At the r2SCAN on HSE06 geometries level, a lanthanum–tungsten defect pair (La(Zr)–W(Hf)) in HfZrO4 in No. 7 (polar orthorhombic phase, Hf and Zr in alternate (001) planes, charge 0, spin 1/2, about C1 symmetry, nucleus: O with 1 W at 1.94 Å, 1 Zr at 2.24 Å and 1 Hf at 2.25 Å, 1.94 Å from the atom with the most spin) shows a quadrupole coupling eQVzz/h of ¹⁷O of 3.69 MHz and a net spin on the atom (in its Voronoi cell) of 0.062 electrons.

At the r2SCAN on HSE06 geometries level, a hafnium–hydrogen defect pair (Hf(Al)–H(i)) in θ-Al2O3 in No. 12 (charge +1, spin 1/2, on the Al site with 6 O at a mean 1.93 Å, about Cs symmetry, nucleus: O with 3 Al at 1.77 to 1.88 Å, 2.88 Å from the atom with the most spin) (remark: this charge is never the stable one) shows a quadrupole coupling eQVzz/h of ¹⁷O of 3.26 MHz and a net spin on the atom (in its Voronoi cell) of 0.049 electrons.

At the r2SCAN on HSE06 geometries level, Nb on Zr's site next to a vacancy of O in monoclinic ZrO2 in P21/c (charge -2, spin 1/2, on the O site with 4 Zr at a mean 2.21 Å, about C1 symmetry, nucleus: O with 2 Zr at 2.02 to 2.04 Å and 1 Nb at 2.07 Å, 2.07 Å from the atom with the most spin) (remark: the sign means little, as η is near 1) shows a quadrupole coupling eQVzz/h of ¹⁷O of 0.68 MHz.

According to HSE06 hybrid DFT, a magnesium–zirconium defect pair (Mg(Hf)–Zr(Hf)) in baddeleyite-type HfO2 (charge -1, spin 1/2, about C1 symmetry, nucleus: O with 3 Hf at 2.04 to 2.18 Å, 2.71 Å from the atom with the most spin) (remark: this charge is never the stable one; the sign means little, as η is near 1) has a quadrupole coupling eQVzz/h of ¹⁷O of 1.33 MHz and a field-gradient asymmetry η of 0.90.

At the r2SCAN on HSE06 geometries level, a nitrogen–zirconium defect pair (N(O)–Zr(La)) in hexagonal La2O3 (charge +1, spin 1/2, on the O site with 6 La at a mean 2.73 Å, about C1 symmetry, nucleus: O with 1 Zr at 2.13 Å and 3 La at 2.46 to 2.58 Å, 2.65 Å from the atom with the most spin) (remark: this charge is never the stable one) shows a quadrupole coupling eQVzz/h of ¹⁷O of -1.11 MHz and a net spin on the atom (in its Voronoi cell) of 0.079 electrons.

According to r2SCAN on HSE06 geometries, Al on Ti's site next to interstitial H in anatase TiO2 in I41/amd (charge +1, spin 1/2, about Cs symmetry, nucleus: O with 1 Al at 1.92 Å and 2 Ti at 2.08 to 2.35 Å, with the most spin) (remark: a lower, rearranged state exists) has a quadrupole coupling eQVzz/h of ¹⁷O of -13.1 MHz and a net spin on the atom (in its Voronoi cell) of 0.818 electrons.

At the DD-PBE0 on HSE06 geometries level, Al on Si's site next to Ti on Hf's site in HfSiO4 in I41/amd (charge 0, spin 1/2, about Cs symmetry, nucleus: O with 1 Si at 1.63 Å and 2 Hf at 2.11 to 2.29 Å, 2.85 Å from the atom with the most spin, mean of 2 alike) (remark: the sign means little, as η is near 1) shows a quadrupole coupling eQVzz/h of ¹⁷O of 2.92 MHz.